Calculated properties

crystal; space group; method; polycrystalline shear modulus in the Voigt-Reuss-Hill approximation [GPa]; Hill-averaged Young's modulus [GPa]; stiffness matrix element C11 [GPa]; stiffness matrix element C12 [GPa]; stiffness matrix element C13 [GPa]
GeSSe; P3m1, No. 156; r2SCAN+D3(BJ); 25.07; 62.29; 152.7; 44.25; 11.09